Computed values

- MgSi2B12 in Pnma, electrons: HSE06 with spin–orbit coupling thermopower S with 1e+18 carriers/cm³ at 900 K -660 μV K⁻¹, thermopower S with 1e+19 carriers/cm³ at 900 K -462 μV K⁻¹, thermopower S with 1e+20 carriers/cm³ at 900 K -268 μV K⁻¹, thermopower S with 1e+21 carriers/cm³ at 900 K -108 μV K⁻¹
- CdS in P63mc, conduction electrons: HSE06 with spin–orbit coupling thermopower S with 1e+18 carriers/cm³ at 900 K -416 μV K⁻¹, thermopower S with 1e+19 carriers/cm³ at 900 K -226 μV K⁻¹, thermopower S with 1e+20 carriers/cm³ at 900 K -84 μV K⁻¹
- Nb2Rh2InSb in I-42d, free holes: HSE06 with spin–orbit coupling thermopower S with 1e+18 carriers/cm³ at 900 K 410 μV K⁻¹, thermopower S with 1e+19 carriers/cm³ at 900 K 414 μV K⁻¹, thermopower S with 1e+20 carriers/cm³ at 900 K 234 μV K⁻¹, thermopower S with 1e+21 carriers/cm³ at 900 K 94 μV K⁻¹
- Ca2BN2Cl in Pnma, free holes: r²SCAN with spin–orbit coupling thermopower S with 1e+18 carriers/cm³ at 900 K 824 μV K⁻¹, thermopower S with 1e+19 carriers/cm³ at 900 K 626 μV K⁻¹, thermopower S with 1e+20 carriers/cm³ at 900 K 427 μV K⁻¹, thermopower S with 1e+21 carriers/cm³ at 900 K 230 μV K⁻¹
- keutschite (AgCu2AsS4), conduction electrons: r²SCAN with spin–orbit coupling (remark: The undoped crystal's own electrons and holes change the coefficient by 10 μV/K or more up to 10¹⁸ per cm³ at 600 K and up to 10¹⁹ at 900 K, and the second set's often at heavier doping and lower temperature too. Those values hang on the gap, and on giving electrons and holes the same relaxation time. r2SCAN usually makes a gap too narrow. HSE06 gives these bands a gap of 1.21 eV) thermopower S with 1e+18 carriers/cm³ at 900 K -36 μV K⁻¹, thermopower S with 1e+19 carriers/cm³ at 900 K -174 μV K⁻¹, thermopower S with 1e+20 carriers/cm³ at 900 K -246 μV K⁻¹, thermopower S with 1e+21 carriers/cm³ at 900 K -114 μV K⁻¹
- Ca2MgAl2Si3O12 in P1, free holes: r²SCAN with spin–orbit coupling (remark: The holes are so heavy that they may hop rather than move in bands, which the calculation assumes) thermopower S with 1e+18 carriers/cm³ at 900 K 871 μV K⁻¹, thermopower S with 1e+19 carriers/cm³ at 900 K 673 μV K⁻¹, thermopower S with 1e+20 carriers/cm³ at 900 K 474 μV K⁻¹, thermopower S with 1e+21 carriers/cm³ at 900 K 275 μV K⁻¹
- SnGe2O6 in C2/c, conduction electrons: r²SCAN with spin–orbit coupling thermopower S with 1e+18 carriers/cm³ at 900 K -502 μV K⁻¹, thermopower S with 1e+19 carriers/cm³ at 900 K -306 μV K⁻¹, thermopower S with 1e+20 carriers/cm³ at 900 K -131 μV K⁻¹
- LaCO in C2/m, free holes: r²SCAN with spin–orbit coupling thermopower S with 1e+18 carriers/cm³ at 900 K 795 μV K⁻¹, thermopower S with 1e+19 carriers/cm³ at 900 K 597 μV K⁻¹, thermopower S with 1e+20 carriers/cm³ at 900 K 399 μV K⁻¹, thermopower S with 1e+21 carriers/cm³ at 900 K 205 μV K⁻¹